crystal	symmetry	system	method	remark	result
Ga3AlAs4	Pm	-2% biaxial strain in the (001) plane	GFN1-xTB (tight binding)	-	energy relative to the unstrained cell 8.038 meV/atom; mean in-plane stress, positive in tension -2.862 GPa
MgVAsO6	Cm, monoclinic	-	optB88-vdW	doubtful	electron effective mass 1.39 m_e
Sb2S3	-	2D sheet, +0.75% biaxial strain in its plane	optB88-vdW	-	electron affinity 4.49 eV
tetragonal BiOCl	P4/nmm	at 4 GPa	PET-OMat-S+D3(BJ) (machine-learned potential)	-	lowest optical phonon at the zone centre (negative if imaginary) 79.16 cm⁻¹